Al(C2H5)3I_ads → Al(C2H5)3_ads + I_ads on aluminum-terminated Al3Ta(110) | r²SCAN+rVV10//rev-vdW-DF2 (remark: the same calculation in rev-vdW-DF2 missed its lab check; only an estimate, as no saddle converged) | activation barrier from the adsorbed reactant: 0.35 eV
the reaction Mo(PF3)6* → Mo(PF3)5* + PF3* on Mo(110) | RPBE//rev-vdW-DF2 (remark: only an estimate, as no saddle converged; a reactant or product has no intact minimum; further bonds break past the saddle; the reactant is unbound in this method, so this means little) | activation barrier from the adsorbed reactant: 2.18 eV
CH2CHCH2_ads → CH2CHCH_ads + H_ads on silicon-terminated CoSi2(111) | RPBE//rev-vdW-DF2 (remark: the barrier may be too low, as DFT didn't follow the whole path) | activation barrier from the adsorbed reactant: 0.72 eV
the reaction Al(iPr-amd)(C2H5)* → Al(iPr-amd)* + C2H5* on Al-terminated θ-CuAl2(001), iPr-amd: N,N'-diisopropylacetamidinate | rev-vdW-DF2 (remark: this method missed its lab check; the saddle has no imaginary mode on a rigid slab) | activation barrier from the adsorbed reactant: 0.79 eV
hydrogen transfer from CH3CH* to the Sc/Si-terminated ScSi(010) surface (c < a < b axis convention) to give CH2CH* and H* | RPBE//rev-vdW-DF2 | activation barrier from the adsorbed reactant: 0.47 eV
reaction Sc(cyclo[CCHCHCHCH])(Cp)* → Sc(Cp)* + cyclo[CCHCHCHCH]* on Al/Sc-terminated Al3Sc(111) | RPBE//rev-vdW-DF2 (remark: DFT didn't follow the whole path) | activation barrier from the adsorbed reactant: 0.98 eV
reaction AlH(acac)* → Al(acac)* + H* on Cu(111), acac: acetylacetonate | RPBE//rev-vdW-DF2 | activation barrier from the adsorbed reactant: 0.00 eV
surface reaction CH3CCH3_ads → CH3CCH2_ads + H_ads on CoSi(100), Co/Si termination | optB88-vdW//rev-vdW-DF2 (remark: the same calculation in rev-vdW-DF2 missed its lab check) | activation barrier from the adsorbed reactant: 0.27 eV
elementary step Ru(PF3)5* → Ru(PF3)4* + PF3* on Ru(0001) at an O precoverage of 7.5 nm⁻², slab cell with a surface area of 1.59 nm² | rev-vdW-DF2 (remark: this method missed its lab check on clean surfaces' barriers) | activation barrier from the adsorbed reactant: 0.98 eV | energy of the transition state relative to the gas-phase reactant: 0.30 eV
Ti(NH3)I(ad) → Ti(NH2)(HI)(ad) on TiN(100) (N/Ti-terminated) | RPBE//rev-vdW-DF2 (remark: the barrier may be too low, as DFT didn't follow the whole path) | activation barrier from the adsorbed reactant: 2.19 eV
splitting of cyclo[CH(SiCl2)CHCHCHCH] into cyclo[CH(SiCl)CHCHCHCH] and atomic chlorine on silicon-terminated MnP-type RhSi(011) (all species adsorbed, axes b < a < c) | optB88-vdW//rev-vdW-DF2 (remark: the same calculation in rev-vdW-DF2 missed its lab check) | activation barrier from the adsorbed reactant: 0.42 eV
dissociation of (CH3)3CNH2* into (CH3)3CNH* and H* on Si-terminated hexagonal MoSi2(10-11) | RPBE//rev-vdW-DF2 | activation barrier from the adsorbed reactant: 1.05 eV | energy of the transition state relative to the gas-phase reactant: 0.76 eV
dissociation of adsorbed SiI2OCH3 into adsorbed CH3O and SiI2 on the Si-terminated NbSi2(10-12) surface | rev-vdW-DF2 (remark: this method missed its lab check) | activation barrier from the adsorbed reactant: 0.30 eV
CH3C(CH2)CH3(a) → CH3C(CH)CH3(a) + H(a) on the Ir(111) facet | RPBE//rev-vdW-DF2 | activation barrier from the adsorbed reactant: 0.34 eV | energy of the transition state relative to the gas-phase reactant: 0.32 eV
the reaction CH3N(C)CH2CH2N(CH)CH3* → CH3N(C)CH2CH2NCH3* + CH* on Al/Ni-terminated NiAl(110) | r²SCAN+rVV10//rev-vdW-DF2 (remark: the same calculation in rev-vdW-DF2 missed its lab check) | activation barrier from the adsorbed reactant: 0.75 eV
AlCl2F* → AlClF* + Cl* on Al/Co-terminated CoAl(110) | rev-vdW-DF2 (remark: this method missed its lab check) | activation barrier from the adsorbed reactant: 0.08 eV | energy of the transition state relative to the gas-phase reactant: -1.96 eV
dissociation of adsorbed SiF2CH3 into adsorbed CH3 and SiF2 on the Si-terminated TaSi2(10-12) surface | optB88-vdW//rev-vdW-DF2 (remark: the same calculation in rev-vdW-DF2 missed its lab check) | activation barrier from the adsorbed reactant: 0.78 eV
elementary step MoO2(NH)Br* → MoO2(NH)* + Br* on β-Mo2N(001) (Mo/N termination) | r²SCAN+rVV10//rev-vdW-DF2 (remark: the same calculation in rev-vdW-DF2 missed its lab check; the program warned about an electronic state) | activation barrier from the adsorbed reactant: 0.07 eV
reaction Rh(CH2CHCHCH)(Cp)* → Rh(Cp)* + CH2CHCHCH* on Rh(111) | r²SCAN+rVV10//rev-vdW-DF2 (remark: the same calculation in rev-vdW-DF2 missed its lab check; the slab's lower magnetic state isn't used) | activation barrier from the adsorbed reactant: 0.16 eV
Ta(NH2)F5(ads) → Ta(NH)F5(ads) + H(ads) on ε-TaN(10-11) (N termination) | r²SCAN+rVV10//rev-vdW-DF2 (remark: the same calculation in rev-vdW-DF2 missed its lab check; a bond is so stretched that an adsorbate may be little more than its pieces; the barrier may be far too high, as the path may not begin at the reactant's lowest pose; further bonds break past the saddle) | activation barrier from the adsorbed reactant: 1.83 eV
the reaction SiBrI2* → SiI2* + Br* on Si-terminated C54-TiSi2(111) | rev-vdW-DF2 (remark: this method missed its lab check) | activation barrier from the adsorbed reactant: 0.15 eV
SiF3CH3_ads → SiF2CH3_ads + F_ads on silicon-terminated NiSi2(111) | rev-vdW-DF2 (remark: this method missed its lab check) | activation barrier from the adsorbed reactant: 1.18 eV | energy of the transition state relative to the gas-phase reactant: 0.91 eV
SiIN(C(CH3)(NCH3))(CH3)* → Me-amd* + SiI* on Si-terminated IrSi(011) (b < a < c), Me-amd: N,N'-dimethylacetamidinate | rev-vdW-DF2 (remark: this method missed its lab check) | activation barrier from the adsorbed reactant: 0.71 eV
reaction HiPr-amd* → iPr-amd* + H* on Ni-terminated δ-Ni2Si(100) (axes b < a < c), HiPr-amd: N,N'-diisopropylacetamidine, iPr-amd: N,N'-diisopropylacetamidinate | r²SCAN+rVV10//rev-vdW-DF2 (remark: the same calculation in rev-vdW-DF2 missed its lab check) | activation barrier from the adsorbed reactant: 1.12 eV | energy of the transition state relative to the gas-phase reactant: -1.16 eV